Simulation summary

Within PBEsol with the coupling to phonons, tetragonal LaYFe2Rh2GeSi3 (P4mm) is found to have a γ of 13.74 mJ/(mol K²).